{"formula": "amorphous Na2Si2O5", "case": "reaction Na-O + HF → Na-F + H-O of one molecule with one Na-O bond, at one 2.2 Å bond picked for a low transition state and for a low product, with the attacked Na bonded to 3 O, and the leaving O to 1 Si and 2 Na at angles of 87° and 145° to the bond, in the product", "xc": "r²SCAN+rVV10", "remark": "a learned potential made the glass; other bonds change too; the molecule falls apart with no barrier", "d(Na–O) between the attacked and leaving atoms [angstrom]": 3.28, "distance between the attacked Na and the F of the molecule [angstrom]": 2.15, "internuclear distance r from the transferred H to the F of the attacking molecule [angstrom]": 3.04, "r(leaving O···transferred H) [angstrom]": 0.97}